First-principles data

crystal; case; theory; remark; result
surface-bound SiClOCH3 on silicon-terminated NbSi2(10-12); -; rev-vdW-DF2; this method missed its lab check; formation energy (against CH4(g), H2O(g), SiH4(g), HCl(g) and H2(g)) -1.37 eV
molecule of O2 occupying an interstice of the amorphous In2O3 network; relative to O2 gas with E_F at the conduction band minimum, for a void-adjacent site whose q = 0 configuration is triplet O2 with neither O metal-bound; r2SCAN; "a learned potential made the glass; not checked against measurements, and a related check on crystals missed; without dispersion; one site in one model"; "formation energy (charge 0) 0.60 eV; formation energy (charge -1) 1.12 eV"
AlCl2 adsorbed on W(110); -; r2SCAN+rVV10//rev-vdW-DF2; "the same calculation in rev-vdW-DF2 missed its lab check; a pose with a barely broken bond is lower; some starts fell apart, so it may be short-lived"; formation energy (against Al(s), HCl(g) and H2(g)) -4.05 eV
surface-bound SiH2Br on silicon-terminated tetragonal WSi2(112); -; optB88-vdW//rev-vdW-DF2; the same calculation in rev-vdW-DF2 missed its lab check; formation energy (against SiH4(g), HBr(g) and H2(g)) -1.80 eV